First-principles data

## SnSi$_{2}$Ge$_{3}$C$_{2}$ (Pmm2, no. 25)
SCAN results
computed band gap: 0.00 eV

## LiScPdSn (F-43m, no. 216)
LDA results
computed band gap: 0.42 eV

## Mg$_{3}$La$_{4}$Y (P4/mmm, no. 123)
HSE06 results
computed band gap: 0.00 eV

## Cu$_{2}$SnS$_{3}$(010) slab (Fdd2, no. 43), 5.7 Å film
r²SCAN+SOC results
computed band gap: 0.16 eV

## Mg2Au3Cu (Cmmm), (010) surface, 20.2 Å film
PBEsol results
computed band gap: 0.00 eV

## Cu$_{2}$AlGaBr$_{8}$ (C2, no. 5)
revM06 results
computed band gap: 5.56 eV

## RuBiSb (P2$_{1}$/c, no. 14)
N12-SX results
computed band gap: 0.31 eV

## MgLa$_{2}$Y(100) slab (I-4m2, no. 119), 9.9 Å film
HSE06 results
computed band gap: 0.00 eV

## Ba$_{2}$CdBi$_{2}$(100) slab (Cmc2$_{1}$, no. 36), 7.5 Å film
PBEsol results
computed band gap: 0.16 eV

## RuIrO$_{4}$ (Cmmm, no. 65)
LDA results
computed band gap: 0.00 eV

## Y$_{2}$ZnIn (Fm-3m, no. 225)
HSE06 results
computed band gap: 0.00 eV

## NaLiTe(100) slab (P4/nmm, no. 129), 11.2 Å film
HSE06 results
computed band gap: 2.65 eV

## CsYMnBr$_{6}$(11-20) slab (P312, no. 149), 14.0 Å film
HISS results
computed band gap: 5.34 eV

## MgZn$_{3}$C$_{4}$N$_{8}$ (R-3m, no. 166)
vdW-DF2 results
computed band gap: 1.83 eV

## Ti$_{2}$Ru$_{3}$Al (P4/mmm, no. 123)
PBEsol+DMFT results
computed band gap: 0.00 eV

## LiInF$_{3}$ (P-1, no. 2)
r²SCAN results
computed band gap: 4.07 eV